DFT results

Crystal; Case; Functional; Remark; Reaction energy (from the separated reactants to the adsorbed products, with the surface annealed) [eV]
bare Ru(0001); "reaction SiMe2Cl2 → SiC2H6* + Cl* + Cl* (in which further bonds part too; SiMe2Cl2 = dichlorodimethylsilane), 1.01 nm² cell"; optB88-vdW//r2SCAN+rVV10; "not checked against measurements; other bonds change too"; -2.76